At the rev-vdW-DF2 level, the band of the bend of CH bonded to two C (the 4th highest in wavenumber of 8 such; 2 modes per cell) at the reacting site after the step O-H* + SiPh(OMe)3 → O-SiPh(OMe)2* + MeOH on α-cristobalite SiO2(101) surface with 4.9 single silanol groups per nm² (1.6 nm² cell) (remark: such values missed their lab check in r2SCAN+rVV10; the product may have lower forms) shows an intensity-weighted band center in the harmonic approximation of 980 cm^-1.